First-principles data

| Compound | Symmetry | System | Theory | Shear modulus [GPa] | Young's modulus [GPa] |
|---|---|---|---|---|---|
| gold gallium sulfide AuGaS2 | R-3m | - | r²SCAN+rVV10 | 24.3 | 66.7 |
| cubic antiperovskite Ca3OSn | - | - | DFT-r2SCAN | 52 | 121 |
| zincblende beryllium polonide | - | - | DFT-r2SCAN | 35 | 85 |
| gadolinium manganese nickel boride GdMnNiB6 | Imm2 | - | DFT-r2SCAN | 150 | 368 |
| yttrium nickel silicide YNiSi3 | Cmmm | - | DFT-r2SCAN | 94 | 227 |
| gadolinium cobalt boride Gd2Co3B6 | Cmmm | - | DFT-r2SCAN | 145 | 349 |
| lanthanum cerium oxide La2CeO5 | R-3m | no spin | DFT-r2SCAN | 53.6 | 143 |
| bismuth oxide iodate | P21/c | - | r²SCAN+D4 | 34.9 | 88.5 |
| RbHClF | Pmc21 | - | DFT-r2SCAN | 6.2 | 16.4 |
| HfPtS2Se2 | R-3m | - | r²SCAN+D4 | 19.5 | 49.5 |
| calcium magnesium molybdenum oxide Ca2MgMoO6 | P21/c | - | r²SCAN+U | 85 | 215 |
| BBiMgO4 | Pnma | - | r²SCAN+rVV10 | 37.1 | 94.8 |
| CF3LiSc2 | P63/mmc | - | DFT-r2SCAN | 58.4 | 144 |
| ordered Zr0.875Ti0.125O2 | P1 | - | DFT-r2SCAN | 97.7 | 251 |
| F6In3NaO2 | P-3m1 | - | DFT-r2SCAN | 28 | 70 |
| HoO6SbSr2 | P21/c | - | DFT-r2SCAN | 81 | 205 |
| intermetallic Nb5Ga13 | Cmmm | - | DFT-r2SCAN | 98 | 238 |
| strontium hydride | Fm-3m | - | DFT-r2SCAN | 27 | 64 |
| trirutile lithium hexafluorotitanate | - | - | DFT-r2SCAN | 33 | 83 |
| potassium tribromide | R-3m | - | r²SCAN+rVV10 | 4.4 | 12 |
| intermetallic HoCuAl2 | Cmcm | - | DFT-PBEsol | 59 | 146 |
| ordered Cs0.5Rb0.5N3 | P4/mbm | - | DFT-r2SCAN | 7 | 20 |
| Th3Rh2SnSb2 | P3m1 | - | DFT-r2SCAN | 41 | 108 |
| ErNb4C5 | P-1 | - | DFT-r2SCAN | 195 | 472 |